Computed values

Formula & Symmetry & Functional & Result \\
\hline
CrNiSi₂ & P3̄m1, no. 164 & r²SCAN & crystal density 5.85 g/cm³; energy relative to competing phases 199 meV atom⁻¹; crystal binding energy relative to isolated atoms 4.55 eV per atom; density of states at the Fermi level 0.27 per eV per atom \\
Mg3MoN4 & P1 & r²SCAN & crystal density 4.56 g/cm³; energy relative to competing phases 94 meV atom⁻¹; crystal binding energy relative to isolated atoms 4.65 eV per atom \\